First-principles data

[r2SCAN meta-GGA] RbFe2S3 (Cmcm), at 300 K: ω at 50% κph accumulation = 73 cm^-1, ω at 90% κph accumulation = 189 cm^-1
[r2SCAN+rVV10] ordered SrTe0.5Se0.5 (R-3m): specific heat at constant volume at 298 K = 0.255 J/g·K
[r2SCAN meta-GGA] ordered Ba0.2Sr0.8O (C2/m), temperature: 300 K: frequency at 50% cumulative lattice thermal conductivity for 100 nm grains = 71 cm^-1, frequency at 90% cumulative lattice thermal conductivity for 100 nm grains = 228 cm^-1
[r2SCAN meta-GGA] Sb2TeS2 (R3m) (remark: signs depend on the cell's orientation): second-order non-linear optical coefficient d22 = 785 pm/V, second-order non-linear optical coefficient d31 = 285 pm/V, second-order non-linear optical coefficient d33 = 117 pm/V